DFT results

compound	case	theory	remark	log10 of the lowest-barrier hop's rate per second (charge 0, from H2 to one H on metal and a hydroxyl, at 100 °C)	log10 of the lowest-barrier hop's rate per second (charge 0, from H2 to one H on metal and a hydroxyl, at 250 °C)	log10 of the lowest-barrier hop's rate per second (charge 0, from H2 to one H on metal and a hydroxyl, at 400 °C)
interstitial molecular H2 in amorphous InGaZnO4	averaged over sites lining the voids	DD-PBE0 + transition-state theory with r²SCAN prefactors	a learned potential made the glass; not checked against measurements	6.0	7.7	8.7